DFT results

Ti4PtZn (Cmmm), on the lattice of Hf4PtZn by HSE → density of states N(E) averaged over approximately E<sub>F</sub> ± 0.2 eV 0.655 states/eV per atom
hexagonal iron monotelluride (P6<sub>3</sub>/mmc) by PBEsol+DMFT → maximum dynamically screened moment of a d shell in the paramagnetic state 1.139 Bohr magnetons, maximum equal-time d-shell moment 1.977 Bohr magnetons, quasiparticle mass enhancement 1/Z 2.576
CaCdAl<sub>8</sub>O<sub>14</sub> (C2), uniaxial strain ε = +0.75% along [010] by vdW-DF3-opt2 → average volume per atom 12.5 Å^3/atom
Ag2CuSbS4 (I-42m) by PET-OMAD-S (machine-learned potential) → B<sub>0</sub> 64 GPa